LiCuF4 (space group P2_1/c) by r²SCAN → ρ 3.96 g/cm^3, E_coh 3.69 eV per atom
CrBeB (space group Cmcm) by GGA-PBE → ΔHf -0.30 eV per atom